Q: What does HSE06 give for near-interfacial V_O in an amorphous HfO2/In2O3 bilayer, both layers amorphous (4.1 Å from interface 1 in a-HfO2, coordinated by 4 Hf) (remark: one site in one model; one charge is only metastable; the defect moves or rebonds away from this site; a lower structure may be missing; this method missed its lab check; includes rebonding)?
A: The ΔQ (+2/0) is 25.3 amu^½ Å.

Task: estimate the r2SCAN result for the oxygen-vacancy–nitrogen complex near the interface of m-HfO2(001) grown on a-SiO2 (0.8 Å from interface 2 in m-HfO2) (remark: one site in one model; the passivant doesn't stay bonded at the defect; the same calculation in HSE06 missed its lab check).
Answer: CTL (+4/+3) relative to the m-HfO2 VBM 0.13 eV

Q: What does HSE06 on r2SCAN geometries give for an O atom (bonded to 2 Ga and 1 Zn; 3.99 Å from the defect) at interstitial H (charge +1; as a hydroxyl; nearest metals Ga at 2.4 Å, Zn at 2.6 Å, Ga at 2.6 Å, Zn at 3.1 Å and Ga at 3.1 Å) in amorphous Ga-Zn oxide (Ga:Zn = 5:1) (remark: such values missed their lab check; a learned potential made the glass; includes a lasting rearrangement of the glass)?
A: The C_Q (e²qQ/h) of ¹⁷O is 6.75 MHz.

Q: What does PBEsol + non-self-consistent spin-orbit coupling on rescaled r2SCAN geometries give for a free-standing 0.66 nm thick (0001) film of TaSi2 (P6222) (3 atomic layers, 300 K, current along [10-10]) (remark: not checked against measurements)?
A: The ballistic conductance per width G/W at -0.2 eV relative to the Fermi level is 5.63 G₀/nm, the ballistic conductance per width G/W at -0.1 eV relative to the Fermi level is 5.93 G₀/nm, the ballistic conductance per width G/W at +0.1 eV relative to the Fermi level is 5.28 G₀/nm and the ballistic conductance per width G/W at +0.2 eV relative to the Fermi level is 5.17 G₀/nm.